Calculated properties

rhodium silicide (RhSi) (No. 62), Ga-for-Si substitution
functional: PBEsol on r²SCAN geometries
remark: not checked against measurements
heat of solution of gallium (references: bulk Ga and bulk Si): 0.73 eV

added K atom in a-Ru72B28, relaxed from the largest voids, site-averaged
functional: RPBE on r²SCAN geometries
remark: not checked against measurements; a learned potential made the glass
solution energy referenced to bulk K: 4.80 eV

ruthenium aluminide (RuAl) (No. 221), Br at a vacancy trap on the Ru sublattice, Br adjacent to 8 Al and 6 Ru, including the cost of creating the Ru vacancy, relative to gas-phase Br2 and pure ruthenium
functional: RPBE on rescaled r²SCAN geometries
remark: not checked against measurements
solution energy without ZPE correction: 3.65 eV
solution energy including r2SCAN zero-point energy: 3.65 eV

vitreous GeSe2, one Xe atom, deepest energy well in a single cell, centered 3.58 Å from the closest atom of the undisturbed matrix, with a closest contact of 3.75 Å between Xe and Se
functional: r²SCAN on r²SCAN+rVV10 geometries
remark: not checked against measurements; a learned potential made the glass
insertion energy (from the gas phase, negative when bound): 0.03 eV

titanium diboride (TiB2) (No. 191), K-for-Ti substitution
functional: RPBE on r²SCAN geometries
remark: not checked against measurements; may not be converged with the cell's size
heat of solution of potassium (references: bulk K and bulk Ti): 9.47 eV

Ca_i in Si-rich a-SiN:H with 13 at.% H, net charge +2, Fermi energy at midgap, cell average over ground-state sites
functional: r²SCAN+rVV10 on r²SCAN geometries
remark: not checked against measurements; the glass is a bond-switching model
solution energy referenced to bulk Ca: -0.97 eV
incorporation energy relative to an isolated Ca atom: -3.20 eV

nickel (Ni) (No. 225), I–vacancy complex, FM, I coordinated by 12 Ni, including the vacancy formation energy, relative to I2 gas
functional: RPBE
remark: not checked against measurements
solution energy without ZPE correction: 2.72 eV
ZPE-corrected solution energy: 2.74 eV

hafnium carbide (HfC) (No. 225), Al-for-C substitution
functional: optB86b-vdW on r²SCAN geometries
remark: not checked against measurements
defect formation energy of dissolved Al, carbon chemical potential from diamond, Al from its bulk: 4.90 eV

added Ir atom in a-HfAl2O5, net charge +2, Fermi energy at midgap, cell average over ground-state sites
functional: DD-PBE0 on r²SCAN geometries
remark: not checked against measurements; a learned potential made the glass; the glass settled further in some cells
incorporation energy relative to an isolated Ir atom: -3.79 eV

tungsten mononitride (WN) (No. 221), Pd at an interstitial site
functional: RPBE on r²SCAN geometries
remark: not checked against measurements; it pushes an atom of W off its site
solution energy of Pd relative to bulk Pd: 3.85 eV

extra Fe atom in fluorosilicate glass (SiOF) with 7% F, net charge -1, Fermi energy at midgap, cell average over ground-state sites
functional: HSE06 on r²SCAN geometries
remark: not checked against measurements; the glass is a bond-switching model
incorporation energy relative to an isolated Fe atom: 1.99 eV

Mo3Al (Pm-3n), Bi on Mo's site
functional: PBEsol on r²SCAN geometries
remark: not checked against measurements
heat of solution of bismuth (references: bulk Bi and bulk Mo): 3.91 eV